DFT results

Calculations on CmSe2 (P4/nmm) with GGA-PBEsol yield a cell parameter a of 4.049 Å and a cell length c of 8.306 Å.
Calculations on neutral H at an interstitial site (H_i) in K2PtCl6-type Rb2ZrCl6 (36 atoms per supercell, pure elements as reference) with WC (remark: doubtful: it includes the strain energy of another functional's geometry) yield a ΔE_f of 2.16 eV.
Calculations on palladium nickel germanide (Pd3NiGe8) (C2) with PET-OMat-S (machine-learned potential) yield a Debye temperature from elastic wave velocities of 248.5 K.
Calculations on HfCo4Ge6 (I-42m) with GGA-PBEsol yield a density of electronic states g(E) within roughly 0.4 eV on either side of the Fermi level of 0.524 states/eV per atom, a Hill shear modulus of 64.55 GPa, an E_VRH of 170.4 GPa, a stiffness matrix element C11 of 267.6 GPa, a stiffness matrix element C12 of 88.58 GPa and a stiffness matrix element C13 of 106.2 GPa.
Calculations on Sn substituting for Co (12-fold site) in Co4N (Pm-3m) (1 in 32) with MVS yield a density of electronic states g(E) within roughly 0.4 eV on either side of the Fermi level of 0.940 states/eV per atom, a spin polarization near the Fermi level of -84.49 %, a net μ_spin per cell of 52.81 μ_B and a highest spin magnetic moment among all atomic sites of 2.042 μ_B.
With r²SCAN, we obtain for a neutral Ti-on-Al antisite in TiIrCuAl (F-43m) (32-atom cell) a mean outward NN displacement Δr around the defect of -0.006 Å and a maximum host-atom displacement of 0.070 Å.
Calculations on the (10-10) surface of CePd2In (P63/mmc) (11.9 Å film) with GGA-PBEsol yield a WF of 3.38 eV.
Calculations on Mo1 Nb1 Se8 Ta1 W1 (Pm) with r²SCAN+D3(BJ) yield a density of 7.744 g cm⁻³, an avg. NN distance r_NN of 2.555 Å, a cell parameter a of 5.865 Å, a lattice constant b of 3.381 Å, a cell length c of 12.96 Å and a conventional unit cell angle β of 98.66 °.